Simulation summary

SevenNet-0 (machine-learned potential) gives Ti₂W₅C₃N₄ [P3m1] a formation energy of -0.4 eV/atom.
PBEsol gives Sc₂CoAl₃ [P6₃/mmc] a formation energy of -0.5 eV/atom.
HSE06 gives Ta₂TiNb₃W₈Cr₂ [Pm] (remark: doubtful: it includes the strain energy of another functional's geometry) a formation energy of 0.2 eV/atom.
WC predicts that Pd₂NiAu₃Sn₆ [C2/m] (remark: doubtful: it includes the strain energy of another functional's geometry) has a formation energy of -0.3 eV/atom.
PBEsol gives NbIr₂Rh [P4/mmm] a formation energy of -0.6 eV/atom.
LDA gives Al5P2Sb3 [I-4m2] (remark: doubtful: it includes the strain energy of another functional's geometry) a formation energy of -0.3 eV/atom.
r2SCAN predicts that Nb₂Ni₇ [C2/m] has a formation energy of -0.2 eV/atom.
r2SCAN predicts that Cd₃Zn₅O₈ [Pm] has a formation energy of -1.4 eV/atom.
WC predicts that a two-dimensional (2D) nanosheet of Hf₂SnS₄Se₂ [Cm] (1L) (remark: doubtful: it includes the strain energy of another functional's geometry) has a formation energy of -1.1 eV/atom.
PBEsol gives In2Ga2AlAs3Sb2 [Cm] a formation energy of -0.2 eV/atom.
LDA predicts that SrPb₄Se₂S₃ [Immm] (remark: doubtful: it includes the strain energy of another functional's geometry) has a formation energy of -1.0 eV/atom.
PBEsol predicts that Pb4SnS2Se3 [R-3m] has a formation energy of -0.5 eV/atom.
r²SCAN+rVV10 predicts that Nb2MoWO10 [P-4m2] (remark: doubtful: it includes the strain energy of another functional's geometry) has a formation energy of -2.4 eV/atom.
LDA gives Mg₂CdZnO₄ [Cm] (remark: doubtful: it includes the strain energy of another functional's geometry) a formation energy of -2.2 eV/atom.
r2SCAN gives Ca2C2At [C2/c] a formation energy of -0.7 eV/atom.
WC predicts that HfZr₂SnO₈ [P-42m] (remark: doubtful: it includes the strain energy of another functional's geometry) has a formation energy of -3.0 eV/atom.